Computed values

| crystal | space group | case | method | remark | result |
|---|---|---|---|---|---|
| L12 TiIr<sub>3</sub> | - | - | AM05 | - | average DOS within approximately ±0.2 eV of the Fermi level 0.695 states/eV per atom; average electron speed at the Fermi level 4.776 10⁵ m/s |
| ScNiBi<sub>2</sub> | P4/nmm | 2 GPa | GGA-PBEsol | - | average DOS within approximately ±0.2 eV of the Fermi level 0.623 states/eV per atom |
| PtVMoS6 | Cm | at 1 GPa | rev-vdW-DF2 | - | average DOS within approximately ±0.2 eV of the Fermi level 0.334 states/eV per atom |
| Nb<sub>6</sub>MnMg | Pm-3 | lattice fixed to that of Nb<sub>6</sub>MnAl | HSE | doubtful | average DOS within approximately ±0.2 eV of the Fermi level 0.456 states/eV per atom |
| Mn5Ni | P-62m | - | r2SCAN+rVV10 | - | average DOS within approximately ±0.2 eV of the Fermi level 1.243 states/eV per atom |
| V6CrRu | Cmmm | at 5 GPa | r²SCAN | - | average DOS within approximately ±0.2 eV of the Fermi level 1.054 states/eV per atom |
| Zr<sub>2</sub>WAl<sub>2</sub> | P4/mbm | lattice fixed to that of Zr<sub>2</sub>WSi<sub>2</sub> | GGA-PBEsol | - | average DOS within approximately ±0.2 eV of the Fermi level 0.691 states/eV per atom |
| NaPdTl2F6 | I4/mmm | - | GGA-PBEsol | - | average DOS within approximately ±0.2 eV of the Fermi level 0.498 states/eV per atom |
| Ca<sub>5</sub>PdAg<sub>4</sub> | P4/mmm | [100] axis strained by +1%, remaining dimensions unchanged | GGA-PBEsol | - | average DOS within approximately ±0.2 eV of the Fermi level 0.593 states/eV per atom; elastic strain energy 0.526 meV per atom; σ<sub>uniaxial</sub> (tensile > 0) 0.617 GPa |
| Ta<sub>2</sub>Co<sub>3</sub>NiSi<sub>4</sub> | P-4m2 | - | vdW-DF-cx | doubtful | average DOS within approximately ±0.2 eV of the Fermi level 0.535 states/eV per atom |
| HfTaV<sub>2</sub>C<sub>4</sub> | C2/m | under uniaxial strain of +3% in the [100] direction | GGA-PBEsol | doubtful: the average over energy may be far from the value at the Fermi level itself, and can even change the other way | average DOS within approximately ±0.2 eV of the Fermi level 0.401 states/eV per atom |
| AgSb | Cmcm | - | r²SCAN | - | average DOS within approximately ±0.2 eV of the Fermi level 0.450 states/eV per atom; average electron speed at the Fermi level 9.674 10⁵ m/s |